According to HSE06 on r²SCAN+rVV10 geometries, a freestanding (010)-oriented HfO2 thin film 6 cation layers thick, cut from the ferroelectric orthorhombic Pca2_1 phase (polar axis ∥ c, double-sided HF adsorption at 2 per 26 Å² per face) (remark: not checked against measurements; sensitive to the arrangement of H) has an absolute vacuum-level difference between the two surfaces of 0.00 eV and an ionization energy shift with respect to the bare film (referenced to the bulk band edge, average of both faces) of 0.13 eV.

According to LDA on r²SCAN+rVV10 geometries, an isolated slab with 6 metal-atom layers built from bulk P42/nmc ZrO2 in the (001) orientation (hkl in the 3.6 × 3.6 × 5.2 Å cell setting, 2 HCl/26 Å² adsorbed on each face) (remark: not checked against measurements; sensitive to the arrangement of H) has an absolute vacuum-level difference between the two surfaces of 0.00 eV.